DFT results

We ran GGA-PBEsol on the neutral Va$_{\mathrm{Pt}}$ defect (site 3 of 4) in tetragonal V$_2$Pt$_9$Au (space group No. 123) (24-atom supercell, elemental reference states) and found that its formation energy is 1.9 eV.
We ran HSEsol+SOC on hexagonal Mg$_3$Y$_3$Au$_2$Ag (space group No. 189) and found that its density of states within about 0.4 eV of the Fermi energy is 0.611 states/eV per atom.
We ran mBEEF on orthorhombic FrZnI$_3$ (space group No. 36) (remark: doubtful: it includes the strain energy of another functional's geometry) and found that its E$_f$ is -1.2 eV per atom.
When the Hf$_{\mathrm{Ti}}$ defect (site 2 of 2) in tetragonal Ti$_3$CrPt$_{12}$ (space group No. 123) (site fraction 1/6) is calculated with r²SCAN, the density of states within about 0.4 eV of the Fermi energy is 0.560 states/eV per atom, the spin polarization ratio near the Fermi energy is 30.63 %, the net spin magnetization integrated over the cell is 7.143 μB and the maximum local spin moment is 3.530 μB.
We ran EV93 on the neutral v$_{\mathrm{Al}}$ defect (site 2 of 2) in tetragonal InGa$_5$Al$_2$N$_8$ (space group No. 111) (cell size N$_{atoms}$ = 32) and found that its net spin magnetization integrated over the cell is 3 μB and its maximum local spin moment is 0.457 μB.
When tetragonal Zr$_4$CuGa (space group No. 124) is calculated with GGA-PBEsol, the cell volume per atom is 19 Å³/atom.
When the neutral Zn$_{\mathrm{i}}$ defect in monoclinic Cd$_5$ZnS$_2$Te$_4$ (space group No. 6) (24-atom supercell, elemental reference states) is calculated with LAK (remark: doubtful: it includes the strain energy of another functional's geometry), the formation energy is 2.5 eV.
We ran HSE12s on the (010) face of cementite-type Cr$_3$C (13.2 Å thick film) (remark: doubtful: it includes the strain energy of another functional's geometry) and found that its specific surface energy is 3.7 J/m2.
When monoclinic ordered Si$_{0.5}$Ge$_{0.5}$ (space group No. 4) is calculated with GFN1-xTB (tight binding), the cell volume per atom is 21 Å³/atom.
When monoclinic CdSn$_5$Te$_6$ (space group No. 12) is calculated with r²SCAN, the E$_f$ is -0.3 eV per atom.
When a neutral Si vacancy (site 3 of 5) in Si5C3 (space group P3m1) (32-atom cell) is calculated with rMS-RPBEl, the density of states within about 0.4 eV of the Fermi energy is 0.102 states/eV per atom.
Experiment gives undoped SrSnO3 (Pnma) a band gap of 3.93 eV. We ran DD-RSH-CAM on the Ba$_{\mathrm{Sr}}$ defect in orthorhombic strontium stannate (space group No. 74) (12.5% Ba doping) and found that its calculated largest eigenvalue gap in the neighborhood of the Fermi level is 4.457 eV and its calculated gap between the highest occupied and lowest unoccupied levels is 4.457 eV.
When the Au$_{\mathrm{Pd}}$ defect (site 1 of 3) in orthorhombic Pd$_4$Ni$_2$Ge$_2$Si (space group No. 38) (site fraction 1/16) is calculated with PET-OMat-S (machine-learned potential), the substitution energy E$_{sub}$ is 1.0 eV.
We ran LAK on monoclinic vanadium dioxide (space group No. 12) and found that its density of states within about 0.4 eV of the Fermi energy is 0.356 states/eV per atom, its spin polarization ratio near the Fermi energy is 99.92 % and its maximum local spin moment is 1.436 μB.
We ran SevenNet-l3i5 (machine-learned potential) on the neutral In$_{\mathrm{Ta}}$ defect in cubic TaFe$_4$In (space group No. 216) (24-atom supercell, elemental reference states) and found that its formation energy is 1.4 eV.
When the neutral v$_{\mathrm{S}}$ defect (site 7 of 8) in trigonal Hf$_2$TaSnS$_8$ (space group No. 156) (cell size N$_{atoms}$ = 48) is calculated with TASK, the density of states within about 0.4 eV of the Fermi energy is 0.214 states/eV per atom.
We ran r2SCAN+rVV10 on the Ca$_{\mathrm{Ta}}$ defect (site 2 of 2) in 6R-tantalum disulfide (space group No. 160) (site fraction 1/8) and found that its lattice constant a is 3.417 Å, its unit-cell parameter c is 35.67 Å, its average bond length at the dopant site (6 nearest neighbors) is 2.652 Å and its ΔV/V (per-atom volumes) is 3.568 %.
We ran r²SCAN on the neutral H$_{\mathrm{i}}$ defect in trigonal CsGeO$_6$I (space group No. 149) (27-atom supercell, elemental reference states) and found that its formation energy is 0.0 eV.
When orthorhombic TaNb$_{11}$ (space group No. 71) is calculated with HSE (remark: doubtful: it includes the strain energy of another functional's geometry), the E$_f$ is 0.0 eV per atom.
When the (11$\bar{2}$0) face of rhombohedral Au$_2$SbTe (space group No. 166) (6.1 Å thick film) is calculated with mTASK, the calculated energy gap is 0.0 eV.
We ran DFT-LDA on a (101) film of Ti$_2$Ni (film thickness ~14 Å, {310}-oriented with respect to the parent cubic axes, Nb in place of the outermost Ti) and found that its density of states within about 0.2 eV of the Fermi energy is 0.922 states/eV per atom.
We ran PBEsol+DMFT on cubic K$_3$MoSe$_4$ (space group No. 217) and found that its largest screened d-shell local moment in the paramagnetic phase is 0.831 μB, its max. instantaneous d moment is 1.886 μB and its quasiparticle mass enhancement is 1.575.
We ran CAM-B3LYP on Mg3ZnIn4As4Se4 (space group R3m) (remark: doubtful: it includes the strain energy of another functional's geometry) and found that its E$_{mix}$ (ref. ZnInAsSe and MgInAsSe, both R3m) is 1.824 meV/atom.
When the La$_{\mathrm{Hf}}$ defect in rhombohedral HfNb$_3$O$_6$ (space group No. 148) (site fraction 1/4) is calculated with GGA-PBEsol, the calculated largest eigenvalue gap in the neighborhood of the Fermi level is 1.088 eV and the calculated gap between the highest occupied and lowest unoccupied levels is 0.000 eV.
We ran HSE on tetragonal Au$_4$InBiSb$_2$ (space group No. 139) and found that its density of states within about 0.4 eV of the Fermi energy is 0.400 states/eV per atom.
We ran GGA-PBEsol on tetragonal YNi$_4$P$_2$ (space group No. 136) and found that its calculated energy gap is 0.0 eV.
We ran r²SCAN on W substituting for Sc in MgSc2Al9 (space group P4/mmm) (1 in 8) and found that its lattice constant a is 4.065 Å, its unit-cell parameter c is 12.28 Å, its average bond length at the dopant site (12 nearest neighbors) is 2.824 Å and its ΔV/V (per-atom volumes) is -1.269 %.
We ran GGA-PBEsol on rhombohedral Sr$_2$RhGa (space group No. 160) (remark: without LO-TO splitting) and found that its highest optical phonon frequency at Γ is 222 cm⁻¹.
We ran GGA-PBEsol on CsTlO2 (space group R-3m) (remark: doubtful) and found that its static dielectric constant ε$_0$ is 17.
When monoclinic CoPt$_3$CuNi$_3$ (space group No. 5) is calculated with MACE-MPA-0 (machine-learned potential), the Hill shear modulus is 81.07 GPa, the modulus of elasticity (Hill average) is 215.4 GPa, the ω$_{max}$(Γ) of the simulation cell is 245.1 cm⁻¹, the E$_{mix}$ (ref. CoPt$_3$Ni$_4$ and CoPt$_3$Cu$_4$, both Imm2) is 5.221 meV/atom, the polycrystalline Poisson's ratio ν (Hill average) is 0.329 and the polycrystalline longitudinal sound velocity is 4.741 km s⁻¹.
When monoclinic SrMg$_5$Se$_6$ (space group No. 12) is calculated with DFT-LDA, the average electron effective mass is 0.14 mₑ.
When the neutral H$_{\mathrm{i}}$ defect in tetragonal Y$_2$Pd$_2$Al (space group No. 127) (cell size N$_{atoms}$ = 30) is calculated with r²SCAN, the density of states within about 0.4 eV of the Fermi energy is 0.564 states/eV per atom.